Computed values

Hf3ZrO8 in P-4m2 / DFT-LDA / electron effective mass 0.86 electron masses
Li3Cd in Fm-3m, #225 / DFT-LDA / volume 16.3 Å³ per atom